Computed values

one H2 molecule on free-standing pristine monolayer 1H-WSe2 by rev-vdW-DF2 on r2SCAN+rVV10 geometries (remark: r2SCAN+rVV10 missed its lab check on the few such cases measured) → E$_{ad}$ at the equilibrium physisorption distance (negative means bound) -0.063 eV